MEAM (force field) predicts that MnCo7 (P4/mmm) has a VRH shear modulus G of 79.83 GPa, a VRH-averaged elastic modulus E of 210.3 GPa, an elastic modulus C11 of 270.6 GPa, an elastic modulus C12 of 152.9 GPa, an elastic modulus C13 of 153.8 GPa and an elastic modulus C33 of 266.0 GPa.
PBE+D2 gives wurtzite BeTe a VRH shear modulus G of 46.03 GPa, a VRH-averaged elastic modulus E of 112.4 GPa, an elastic modulus C11 of 133.2 GPa, an elastic modulus C12 of 40.18 GPa and an elastic modulus C13 of 25.42 GPa.
GFN1-xTB (tight binding) predicts that SnPbSi6 (#160) has a VRH shear modulus G of 13.27 GPa, a VRH-averaged elastic modulus E of 36.33 GPa, an elastic modulus C11 of 93.13 GPa, an elastic modulus C12 of 43.90 GPa, an elastic modulus C13 of 21.57 GPa and an elastic modulus C33 of 68.43 GPa.
DFT-LDA predicts that AlN (#225) has a VRH shear modulus G of 250.1 GPa, a VRH-averaged elastic modulus E of 575.8 GPa, an elastic modulus C11 of 493.7 GPa, an elastic modulus C12 of 165.8 GPa and an elastic modulus C44 of 332.0 GPa. Measurements on AlN (P63mc) find a shear modulus of 131 GPa (ceramic, average over several tests, plate impact tests) and a Young's modulus of 300 GPa (ceramic, 95% purity, zero open porosity).